Task: estimate the ωB97M-V/C-PCM//B3LYP-D4 result for aqueous Al-N scission with H3PO4 as the etching species (Al(OH)2(H2O)-NHAl(OH)2(H2O) cluster for AlN) (1 M etchant, 3 more waters treated explicitly, bond from the metal to the incoming group forms first) (remark: this method missed its lab check; includes the metal's uptake of water; the metal may hold too few waters; forms with a further bridge, which can be much lower, were left out).
Answer: Gibbs energy of the reactant complex relative to the separated reactants (25 °C) -32.2 kJ/mol, Gibbs energy of the first transition state relative to the separated reactants (Al-O forms, 25 °C) -23.4 kJ/mol, Gibbs energy of the intermediate relative to the separated reactants (with the bond whole and a new group other than water on the metal, 25 °C) -74.5 kJ/mol and Gibbs energy of the product complex relative to the separated reactants (25 °C) -120.5 kJ/mol

Q: What does ωB97M-V/C-PCM//B3LYP-D4 give for the aqueous cleavage of the Si-Si bond of SiH(OSiH3)(SiH3)-SiH3 (a cluster model of silicon's native oxide) by F⁻ with NH4⁺ (3 additional explicit water molecules, 1 M preassociated etchant, associative pathway) (remark: this method missed its lab check)?
A: The Gibbs energy of the reactant complex relative to the separated reactants (25 °C) is 22.5 kJ/mol, the Gibbs energy of the first intermediate relative to the separated reactants (adduct, 25 °C) is 26.9 kJ/mol, the Gibbs energy of the second intermediate relative to the separated reactants (with the bond broken and a new group on the center, 25 °C) is 61.7 kJ/mol, the Gibbs energy of the third transition state relative to the separated reactants (2 H transfers, 25 °C) is 74.1 kJ/mol and the Gibbs energy of the product complex relative to the separated reactants (25 °C) is -75.7 kJ/mol.

Task: estimate the DLPNO-CCSD(T)/CBS//B3LYP-D4 plus ωB97M-V/SMD solvation result for water attack on Si(OH)3-F with Si–F bond rupture in aqueous media (model with 4 extra explicit waters, reacting associatively in pure water) (remark: this method missed its lab check).
Answer: Gibbs energy of the reactant complex relative to the separated reactants (25 °C) 12.3 kJ/mol, Gibbs energy of the first transition state relative to the separated reactants (Si-O forms, 25 °C) 44.6 kJ/mol, Gibbs energy of the first intermediate relative to the separated reactants (adduct, 25 °C) 36.1 kJ/mol, Gibbs energy of the second intermediate relative to the separated reactants (adduct, 25 °C) 57.9 kJ/mol, Gibbs energy of the third transition state relative to the separated reactants (Si-F breaks, 25 °C) 88.7 kJ/mol and Gibbs energy of the product complex relative to the separated reactants (25 °C) 37.8 kJ/mol

Task: estimate the LC-ωPBE-D3(BJ)/SMD//B3LYP-D4 result for aqueous Al-Sb scission with HF as the etching species (AlCl2(H2O)-SbH2 cluster for AlSb) (1 M etchant, 3 more waters treated explicitly, bond from the metal to the incoming group forms first) (remark: this method missed its lab check; includes the metal's uptake of water; the metal may hold too few waters).
Answer: Gibbs energy of the reactant complex relative to the separated reactants (25 °C) -0.2 kJ/mol, Gibbs energy of the first transition state relative to the separated reactants (Al-F forms and H transfer, 25 °C) 22.3 kJ/mol, Gibbs energy of the intermediate relative to the separated reactants (with the bond whole and a new group other than water on the metal, 25 °C) -28.1 kJ/mol, Gibbs energy of the second transition state relative to the separated reactants (Al-Sb breaks and 2 H transfers, 25 °C) 12.4 kJ/mol and Gibbs energy of the product complex relative to the separated reactants (25 °C) -106.6 kJ/mol

Task: estimate the LC-ωPBE-D3(BJ)/SMD//B3LYP-D4 result for HF/H3O⁺ cleavage of the Si-O bond in Si(CH2NH2)(OH)2-OSiH3, a cluster model of a low-k film or silane monolayer, in aqueous solution (3 additional explicit water molecules, 1 M preassociated etchant, associative pathway) (remark: this method missed its lab check).
Answer: Gibbs energy of the reactant complex relative to the separated reactants (25 °C) -49.4 kJ/mol, Gibbs energy of the first transition state relative to the separated reactants (Si-F forms, 25 °C) -23.8 kJ/mol, Gibbs energy of the first intermediate relative to the separated reactants (adduct, 25 °C) -38.9 kJ/mol, Gibbs energy of the second intermediate relative to the separated reactants (adduct, 25 °C) -35.4 kJ/mol, Gibbs energy of the third transition state relative to the separated reactants (Si-O breaks, 25 °C) -32.5 kJ/mol and Gibbs energy of the product complex relative to the separated reactants (25 °C) -55.2 kJ/mol

Task: estimate the ωB97M-V/SMD//B3LYP-D4 result for aqueous-phase Si–Ge bond scission by HF + H3O⁺ in the SiGe model cluster Si(GeH3)2(OH)-GeH3 (3 additional explicit water molecules, 1 M preassociated etchant, associative pathway) (remark: this method missed its lab check).
Answer: Gibbs energy of the reactant complex relative to the separated reactants (25 °C) 18.5 kJ/mol, Gibbs energy of the first transition state relative to the separated reactants (Si-F forms and H transfer, 25 °C) 38.7 kJ/mol, Gibbs energy of the first intermediate relative to the separated reactants (adduct, 25 °C) 30.2 kJ/mol, Gibbs energy of the second transition state relative to the separated reactants (Si-Ge breaks and H transfer, 25 °C) 102.5 kJ/mol, Gibbs energy of the second intermediate relative to the separated reactants (with the bond broken and a new group on the center, 25 °C) 86.1 kJ/mol and Gibbs energy of the product complex relative to the separated reactants (25 °C) -75.7 kJ/mol

Task: estimate the r2SCAN-D4/SMD//B3LYP-D4 result for Ge-Ge bond cleavage by HF in the germanium cluster model GeH2(GeH3)-GeH3 in water (2 extra explicit H2O, [etchant] = 1 M, direct route, no adduct) (remark: this method missed its lab check).
Answer: Gibbs energy of the reactant complex relative to the separated reactants (25 °C) 25.4 kJ/mol, Gibbs energy of the transition state relative to the separated reactants (Ge-F forms, Ge-Ge breaks and 3 H transfers, 25 °C) 164.3 kJ/mol and Gibbs energy of the product complex relative to the separated reactants (25 °C) 37.2 kJ/mol

Task: estimate the ωB97M-V/SMD//B3LYP-D4 result for the aqueous cleavage of the Zn-O bond of Zn(OH)(H2O)2-OZn(OH)(H2O)2 (a cluster model of an oxide of In, Ga, Zn or Sn, such as IGZO or ITO) by HF2⁻ with NH4⁺ (route starting with metal binding of the new group, in 1 M pre-associated etchant with 3 extra explicit solvent waters) (remark: this method missed its lab check; includes the metal's uptake of water; the metal may hold too few waters; forms with a further bridge, which can be much lower, were left out).
Answer: Gibbs energy of the reactant complex relative to the separated reactants (25 °C) -36.1 kJ/mol, Gibbs energy of the first transition state relative to the separated reactants (Zn-F forms, 25 °C) -21.9 kJ/mol, Gibbs energy of the second transition state relative to the separated reactants (Zn-O breaks, 25 °C) -11.2 kJ/mol and Gibbs energy of the product complex relative to the separated reactants (25 °C) -36.2 kJ/mol

Q: What does PBE0-D3(BJ)/SMD//B3LYP-D4 give for aqueous-phase Si–N bond scission by HF + H3O⁺ in the SiCN model cluster SiF3-NHSi(CH3)3 (3 additional explicit water molecules, 1 M preassociated etchant, associative pathway) (remark: this method missed its lab check)?
A: The Gibbs energy of the reactant complex relative to the separated reactants (25 °C) is 30.0 kJ/mol, the Gibbs energy of the intermediate relative to the separated reactants (adduct, 25 °C) is -30.3 kJ/mol, the Gibbs energy of the second transition state relative to the separated reactants (Si-N breaks, 25 °C) is 30.5 kJ/mol and the Gibbs energy of the product complex relative to the separated reactants (25 °C) is -73.8 kJ/mol.

Task: estimate the PBE0-D3(BJ)/SMD//B3LYP-D4 result for the wet-etch step in which F⁻, with NH4⁺ present, breaks the Si-Si bond of Si(OH)F-Si on an edge of a ten-atom silicon cluster terminated by H (cluster model of the (100) Si face), in aqueous solution (3 additional explicit water molecules, 1 M preassociated etchant, associative pathway) (remark: this method missed its lab check).
Answer: Gibbs energy of the reactant complex relative to the separated reactants (25 °C) 8.7 kJ/mol, Gibbs energy of the first intermediate relative to the separated reactants (adduct, 25 °C) 7.2 kJ/mol, Gibbs energy of the second transition state relative to the separated reactants (Si-Si breaks, 25 °C) 32.5 kJ/mol, Gibbs energy of the second intermediate relative to the separated reactants (with the bond broken and a new group on the center, 25 °C) 22.6 kJ/mol, Gibbs energy of the third transition state relative to the separated reactants (H transfer, 25 °C) 21.1 kJ/mol and Gibbs energy of the product complex relative to the separated reactants (25 °C) -55.7 kJ/mol

Task: estimate the LC-ωPBE-D3(BJ)/SMD//B3LYP-D4 result for Si–Ge bond cleavage in Si(OH)3-Ge(SiH3)3 (a cluster model of SiGe) by OH⁻ in aqueous solution (with 3 extra explicit water molecules and 1 M etchant, via an associative route) (remark: this method missed its lab check).
Answer: Gibbs energy of the reactant complex relative to the separated reactants (25 °C) -14.0 kJ/mol, Gibbs energy of the first transition state relative to the separated reactants (Si-O forms and H transfer, 25 °C) 44.7 kJ/mol, Gibbs energy of the first intermediate relative to the separated reactants (adduct, 25 °C) 9.6 kJ/mol, Gibbs energy of the second intermediate relative to the separated reactants (with the bond broken and a new group on the center, 25 °C) -40.9 kJ/mol, Gibbs energy of the third transition state relative to the separated reactants (H transfer, 25 °C) -28.4 kJ/mol and Gibbs energy of the product complex relative to the separated reactants (25 °C) -81.8 kJ/mol

Q: What does PBE0-D3(BJ)/SMD//B3LYP-D4 give for the aqueous cleavage of the Si-O bond of Si(CH3)2-O in the ring Si(CH3)2O(SiH2O) (a cluster model of a low-k organosilicate) by HF with H3O⁺ (3 additional explicit water molecules, 1 M preassociated etchant, associative pathway) (remark: this method missed its lab check)?
A: The Gibbs energy of the reactant complex relative to the separated reactants (25 °C) is 24.0 kJ/mol, the Gibbs energy of the first transition state relative to the separated reactants (Si-F forms and H transfer, 25 °C) is 40.0 kJ/mol, the Gibbs energy of the first intermediate relative to the separated reactants (adduct, 25 °C) is 42.0 kJ/mol, the Gibbs energy of the second intermediate relative to the separated reactants (adduct, 25 °C) is 30.2 kJ/mol, the Gibbs energy of the third transition state relative to the separated reactants (Si-O breaks, 25 °C) is 39.9 kJ/mol and the Gibbs energy of the product complex relative to the separated reactants (25 °C) is -95.2 kJ/mol.

Task: estimate the r2SCAN-D4/SMD//B3LYP-D4 result for Si-H bond cleavage in Si(CH3)3-H, a cluster model of H-rich SiC or SiCO, by aqueous OH⁻ (with 3 extra explicit water molecules and 1 M etchant, via an associative route) (remark: this method missed its lab check).
Answer: Gibbs energy of the reactant complex relative to the separated reactants (25 °C) 30.9 kJ/mol, Gibbs energy of the first transition state relative to the separated reactants (Si-O forms, 25 °C) 81.8 kJ/mol, Gibbs energy of the first intermediate relative to the separated reactants (adduct, 25 °C) 71.6 kJ/mol, Gibbs energy of the second transition state relative to the separated reactants (Si-H breaks, 25 °C) 78.0 kJ/mol, Gibbs energy of the second intermediate relative to the separated reactants (with the bond broken and a new group on the center, 25 °C) 24.3 kJ/mol and Gibbs energy of the product complex relative to the separated reactants (25 °C) -75.3 kJ/mol

Task: estimate the PBE0-D3(BJ)/SMD//B3LYP-D4 result for aqueous Zn-Te scission with HF as the etching species (Zn(OH)(H2O)2-TeH cluster for ZnTe) (1 M etchant, 3 more waters treated explicitly, bond from the metal to the incoming group forms first) (remark: this method missed its lab check; includes the metal's uptake of water; the metal may hold too few waters).
Answer: Gibbs energy of the reactant complex relative to the separated reactants (25 °C) -41.1 kJ/mol, Gibbs energy of the first transition state relative to the separated reactants (Zn-F forms, 25 °C) -2.8 kJ/mol, Gibbs energy of the intermediate relative to the separated reactants (with the bond whole and a new group other than water on the metal, 25 °C) -40.7 kJ/mol and Gibbs energy of the product complex relative to the separated reactants (25 °C) 4.8 kJ/mol

Task: estimate the ωB97M-V/C-PCM//B3LYP-D4 result for the reaction in which HF cleaves the Sn–N bond of SnF3-NHSn(OH)3, a model fragment of an oxidised tin nitride surface, in an aqueous medium (1 M etchant, 3 more waters treated explicitly, bond from the metal to the incoming group forms first) (remark: this method missed its lab check; includes the metal's uptake of water; the metal may hold too few waters; forms with a further bridge, which can be much lower, were left out).
Answer: Gibbs energy of the reactant complex relative to the separated reactants (25 °C) -161.6 kJ/mol, Gibbs energy of the first transition state relative to the separated reactants (Sn-F forms and 2 H transfers, 25 °C) -89.2 kJ/mol, Gibbs energy of the intermediate relative to the separated reactants (with the bond whole and a new group other than water on the metal, 25 °C) -202.4 kJ/mol and Gibbs energy of the product complex relative to the separated reactants (25 °C) -212.0 kJ/mol

Q: What does r2SCAN-D4/SMD//B3LYP-D4 give for aqueous Si-O scission with HF as the etching species (Si(OH)F2-OSiH3 cluster for SiO2) (with 2 extra explicit water molecules and 1 M etchant, via an associative route) (remark: this method missed its lab check)?
A: The Gibbs energy of the reactant complex relative to the separated reactants (25 °C) is 12.4 kJ/mol, the Gibbs energy of the first transition state relative to the separated reactants (Si-F forms and H transfer, 25 °C) is 27.3 kJ/mol, the Gibbs energy of the first intermediate relative to the separated reactants (adduct, 25 °C) is 8.7 kJ/mol, the Gibbs energy of the second intermediate relative to the separated reactants (adduct, 25 °C) is 21.0 kJ/mol, the Gibbs energy of the third transition state relative to the separated reactants (Si-O breaks, 25 °C) is 29.1 kJ/mol and the Gibbs energy of the product complex relative to the separated reactants (25 °C) is 21.4 kJ/mol.

Task: estimate the PBE0-D3(BJ)/SMD//B3LYP-D4 result for SiF3–OSi(OH)3 + H3O⁺(aq) (Si–O acid hydrolysis, SiO2 cluster model) (with 2 extra explicit water molecules and 1 M etchant, via an associative route) (remark: this method missed its lab check; probably too high, as the hydronium must stay beside the bond).
Answer: Gibbs energy of the reactant complex relative to the separated reactants (25 °C) 20.9 kJ/mol, Gibbs energy of the first transition state relative to the separated reactants (Si-O forms, 25 °C) 48.0 kJ/mol, Gibbs energy of the first intermediate relative to the separated reactants (adduct, 25 °C) 40.9 kJ/mol, Gibbs energy of the second transition state relative to the separated reactants (Si-O forms, 25 °C) 74.7 kJ/mol, Gibbs energy of the second intermediate relative to the separated reactants (adduct, 25 °C) 67.9 kJ/mol and Gibbs energy of the third intermediate relative to the separated reactants (adduct, 25 °C) 64.6 kJ/mol

Q: What does ωB97M-V/SMD//B3LYP-D4 give for the aqueous oxidation of the Si-H bond of SiH2(GeH3)-H (a cluster model of SiGe) by H2O2 with HCl (3 further explicit waters, etchant at 1 mol/L, its parts already together, one-step oxidation) (remark: this method missed its lab check)?
A: The Gibbs energy of the reactant complex relative to the separated reactants (25 °C) is 30.0 kJ/mol and the Gibbs energy of the product complex relative to the separated reactants (25 °C) is -402.8 kJ/mol.

Task: estimate the ωB97M-V/C-PCM//B3LYP-D4 result for Ge(OGeH3)(GeH3)2-GeH3 + HF2⁻ in water, Ge-Ge bond cleavage (cluster model of native-oxide-capped germanium) (3 extra explicit H2O, [etchant] = 1 M, direct route, no adduct) (remark: this method missed its lab check).
Answer: Gibbs energy of the reactant complex relative to the separated reactants (25 °C) 32.8 kJ/mol, Gibbs energy of the first transition state relative to the separated reactants (Ge-F forms and Ge-Ge breaks, 25 °C) 126.3 kJ/mol, Gibbs energy of the intermediate relative to the separated reactants (with the bond broken and a new group on the center, 25 °C) 113.9 kJ/mol, Gibbs energy of the second transition state relative to the separated reactants (H transfer, 25 °C) 138.3 kJ/mol and Gibbs energy of the product complex relative to the separated reactants (25 °C) 16.0 kJ/mol

Task: estimate the ωB97M-V/C-PCM//B3LYP-D4 result for the aqueous oxidation of the Ge-Si bond of Ge(SiH3)3-SiH3 (a cluster model of SiGe) by ClO⁻ (3 further explicit waters, etchant at 1 mol/L, multistep oxidation) (remark: this method missed its lab check).
Answer: Gibbs energy of the reactant complex relative to the separated reactants (25 °C) 38.2 kJ/mol, Gibbs energy of the first transition state relative to the separated reactants (Si-O forms, 25 °C) 44.7 kJ/mol, Gibbs energy of the intermediate relative to the separated reactants (with the bond whole, 25 °C) 37.9 kJ/mol, Gibbs energy of the second transition state relative to the separated reactants (Ge-O forms, Ge-Si breaks and O-Cl breaks, 25 °C) 50.1 kJ/mol and Gibbs energy of the product complex relative to the separated reactants (25 °C) -358.6 kJ/mol

Task: estimate the ωB97M-V/SMD//B3LYP-D4 result for aqueous Ga-P scission with H3PO4 as the etching species (Ga(OH)2(H2O)-PH2 cluster for GaP) (no further explicit waters, etchant at 1 mol/L, a path on which the metal first binds the new group) (remark: this method missed its lab check; includes the metal's uptake of water; the metal may hold too few waters).
Answer: Gibbs energy of the reactant complex relative to the separated reactants (25 °C) -31.5 kJ/mol, Gibbs energy of the first transition state relative to the separated reactants (Ga-O forms and H transfer, 25 °C) -15.5 kJ/mol, Gibbs energy of the first intermediate relative to the separated reactants (with the bond whole and a new group other than water on the metal, 25 °C) -45.1 kJ/mol, Gibbs energy of the second transition state relative to the separated reactants (3 H transfers, 25 °C) 18.9 kJ/mol, Gibbs energy of the second intermediate relative to the separated reactants (with the bond whole and a new group other than water on the metal, 25 °C) -26.1 kJ/mol and Gibbs energy of the product complex relative to the separated reactants (25 °C) -28.7 kJ/mol

Q: What does PBE0-D3(BJ)/SMD//B3LYP-D4 give for the aqueous cleavage of the Si-O bond of Si(OSiH3)F2-OSiH3 (a cluster model of SiO2) by H3PO4 (no further explicit waters, etchant at 1 mol/L, associative path) (remark: this method missed its lab check)?
A: The Gibbs energy of the reactant complex relative to the separated reactants (25 °C) is 27.9 kJ/mol, the Gibbs energy of the first transition state relative to the separated reactants (Si-O forms, 25 °C) is 46.2 kJ/mol, the Gibbs energy of the intermediate relative to the separated reactants (adduct, 25 °C) is 36.9 kJ/mol, the Gibbs energy of the second transition state relative to the separated reactants (Si-O breaks and H transfer, 25 °C) is 59.0 kJ/mol and the Gibbs energy of the product complex relative to the separated reactants (25 °C) is 37.4 kJ/mol.

Task: estimate the PBE0-D3(BJ)/SMD//B3LYP-D4 result for aqueous Ti-O scission with H3PO4 as the etching species (Ti(OH)F2-OTi(OH)3 cluster for TiO2) (1 M etchant, 3 more waters treated explicitly, bond from the metal to the incoming group forms first) (remark: this method missed its lab check; includes the metal's uptake of water; the metal may hold too few waters; forms with a further bridge, which can be much lower, were left out).
Answer: Gibbs energy of the reactant complex relative to the separated reactants (25 °C) -17.0 kJ/mol, Gibbs energy of the first transition state relative to the separated reactants (Ti-O forms, 25 °C) -0.5 kJ/mol, Gibbs energy of the first intermediate relative to the separated reactants (with the bond whole and a new group other than water on the metal, 25 °C) -45.4 kJ/mol, Gibbs energy of the second transition state relative to the separated reactants (Ti-O forms, 25 °C) -24.6 kJ/mol, Gibbs energy of the second intermediate relative to the separated reactants (with the bond whole and a new group other than water on the metal, 25 °C) -41.8 kJ/mol and Gibbs energy of the third transition state relative to the separated reactants (2 H transfers, 25 °C) 6.1 kJ/mol

Task: estimate the r2SCAN-D4/SMD//B3LYP-D4 result for the Hf-O cleavage reaction in the wet etch of Hf silicate by aqueous OH⁻ (model cluster Hf(OSiH3)2(OH)-OSiH3) (explicit solvation by 3 extra waters, 1 molar etchant, hydrolytic mechanism) (remark: this method missed its lab check; includes the metal's uptake of water; the metal may hold too few waters; forms with a further bridge, which can be much lower, were left out).
Answer: Gibbs energy of the reactant complex relative to the separated reactants (25 °C) -83.4 kJ/mol, Gibbs energy of the transition state relative to the separated reactants (Hf-O breaks, 25 °C) -24.6 kJ/mol and Gibbs energy of the product complex relative to the separated reactants (25 °C) -57.7 kJ/mol

Q: What does ωB97M-V/SMD//B3LYP-D4 give for the aqueous oxidation of the Si-As bond of SiH2(OH)-AsH2 (a cluster model of arsenic-doped silicon) by H2O2 with HCl (3 extra waters included explicitly, relative to the preassociated etchant at 1 M, multistep oxidation path) (remark: this method missed its lab check)?
A: The Gibbs energy of the reactant complex relative to the separated reactants (25 °C) is 19.3 kJ/mol, the Gibbs energy of the first intermediate relative to the separated reactants (adduct, 25 °C) is 39.8 kJ/mol, the Gibbs energy of the second transition state relative to the separated reactants (H transfer, 25 °C) is 43.1 kJ/mol, the Gibbs energy of the second intermediate relative to the separated reactants (adduct, 25 °C) is 43.0 kJ/mol, the Gibbs energy of the third transition state relative to the separated reactants (As-O forms, Si-As breaks, O-O breaks and H transfer, 25 °C) is 89.1 kJ/mol and the Gibbs energy of the product complex relative to the separated reactants (25 °C) is -380.0 kJ/mol.

Q: What does ωB97M-V/SMD//B3LYP-D4 give for Si-O cleavage by aqueous HF/H3PO4 in a Si(OSiH3)2(OH)-OH cluster representing SiO2 (3 additional explicit water molecules, 1 M preassociated etchant, associative pathway) (remark: this method missed its lab check)?
A: The Gibbs energy of the reactant complex relative to the separated reactants (25 °C) is 33.7 kJ/mol, the Gibbs energy of the first transition state relative to the separated reactants (Si-F forms and H transfer, 25 °C) is 59.5 kJ/mol, the Gibbs energy of the first intermediate relative to the separated reactants (adduct, 25 °C) is 37.5 kJ/mol, the Gibbs energy of the second intermediate relative to the separated reactants (adduct, 25 °C) is 35.4 kJ/mol, the Gibbs energy of the third transition state relative to the separated reactants (Si-O breaks, 25 °C) is 50.0 kJ/mol and the Gibbs energy of the product complex relative to the separated reactants (25 °C) is 6.4 kJ/mol.

Q: What does r2SCAN-D4/SMD//B3LYP-D4 give for the aqueous oxidation of the Si-B bond of SiH2(OH)-BH3⁻ (a cluster model of boron-doped silicon) by H2O2 with F⁻ (3 additional explicit water molecules, 1 M preassociated etchant, single-step oxidation) (remark: this method missed its lab check; continuum solvation is poor at so high a charge)?
A: The Gibbs energy of the reactant complex relative to the separated reactants (25 °C) is 17.4 kJ/mol, the Gibbs energy of the transition state relative to the separated reactants (Si-O forms, B-O forms, Si-B breaks, O-O breaks and H transfer, 25 °C) is 96.6 kJ/mol and the Gibbs energy of the product complex relative to the separated reactants (25 °C) is -459.9 kJ/mol.

Task: estimate the ωB97M-V/C-PCM//B3LYP-D4 result for breaking of the Si–O bond in the SiO2 model compound Si(OH)2F-OSiH3 by HF combined with ethanoic acid under aqueous conditions (3 additional explicit water molecules, 1 M preassociated etchant, associative pathway) (remark: this method missed its lab check).
Answer: Gibbs energy of the reactant complex relative to the separated reactants (25 °C) 17.6 kJ/mol

Q: What does LC-ωPBE-D3(BJ)/SMD//B3LYP-D4 give for the oxidation of the Si–Ge bond in SiH3-GeH3 (a cluster model of SiGe) by aqueous H2O2 in the presence of HCl (3 additional explicit water molecules, 1 M preassociated etchant, single-step oxidation) (remark: this method missed its lab check)?
A: The Gibbs energy of the reactant complex relative to the separated reactants (25 °C) is 29.2 kJ/mol, the Gibbs energy of the transition state relative to the separated reactants (Si-O forms, Ge-O forms, Si-Ge breaks, O-O breaks and 2 H transfers, 25 °C) is 147.6 kJ/mol and the Gibbs energy of the product complex relative to the separated reactants (25 °C) is -408.4 kJ/mol.

Task: estimate the ωB97M-V/C-PCM//B3LYP-D4 result for Si-F cleavage by OH⁻(aq) in Si(OH)3-F (with 6 extra explicit water molecules and 1 M etchant, via an associative route) (remark: this method missed its lab check).
Answer: Gibbs energy of the reactant complex relative to the separated reactants (25 °C) -32.3 kJ/mol, Gibbs energy of the first transition state relative to the separated reactants (Si-O forms and H transfer, 25 °C) 21.3 kJ/mol, Gibbs energy of the intermediate relative to the separated reactants (adduct, 25 °C) -25.9 kJ/mol, Gibbs energy of the second transition state relative to the separated reactants (Si-F breaks, 25 °C) -2.2 kJ/mol and Gibbs energy of the product complex relative to the separated reactants (25 °C) -44.0 kJ/mol

Task: estimate the r2SCAN-D4/SMD//B3LYP-D4 result for the HO2⁻(aq) oxidation of the Si–C bond of the SiC or SiCO cluster model SiF3–CH2SiH3 (stepwise oxidative pathway, 1 M etchant, 3 added explicit waters) (remark: this method missed its lab check).
Answer: Gibbs energy of the reactant complex relative to the separated reactants (25 °C) 25.3 kJ/mol, Gibbs energy of the first intermediate relative to the separated reactants (adduct, 25 °C) -33.2 kJ/mol, Gibbs energy of the second transition state relative to the separated reactants (Si-O forms, 25 °C) -8.5 kJ/mol, Gibbs energy of the second intermediate relative to the separated reactants (adduct, 25 °C) -9.3 kJ/mol, Gibbs energy of the third transition state relative to the separated reactants (C-O forms, Si-C breaks, O-O breaks and H transfer, 25 °C) 40.4 kJ/mol and Gibbs energy of the product complex relative to the separated reactants (25 °C) -356.5 kJ/mol

Q: What does ωB97M-V/SMD//B3LYP-D4 give for the aqueous cleavage of the Si-Si bond of SiF3-SiH2BH3⁻ (a cluster model of boron-doped silicon) by water (model with 3 extra explicit waters, reacting associatively in pure water) (remark: this method missed its lab check)?
A: The Gibbs energy of the reactant complex relative to the separated reactants (25 °C) is 23.3 kJ/mol, the Gibbs energy of the first transition state relative to the separated reactants (Si-O forms and 2 H transfers, 25 °C) is 66.1 kJ/mol, the Gibbs energy of the intermediate relative to the separated reactants (adduct, 25 °C) is 45.5 kJ/mol, the Gibbs energy of the second transition state relative to the separated reactants (Si-Si breaks and H transfer, 25 °C) is 144.4 kJ/mol and the Gibbs energy of the product complex relative to the separated reactants (25 °C) is -76.9 kJ/mol.